Calculations on CoIr (I4_1/amd) with r2SCAN yield a formation energy from the elements of 0.06 eV/atom.
With HSE06+D3, we obtain for CdAlBiTe (R3m) a formation energy from the elements of -0.20 eV/atom.